vdW-DF-cx gives Cd3SnSe4 [Cmmm] an electronic DOS in a window of about ±0.2 eV centered on the Fermi energy of 0.144 states/eV per atom.